Calculated properties

MgZnO2 (P3m1), neutral Zn vacancy, 36-atom cell, from the pure elements | DFT (LDA) (remark: doubtful: it includes the strain energy of another functional's geometry) | formation enthalpy 6.08 eV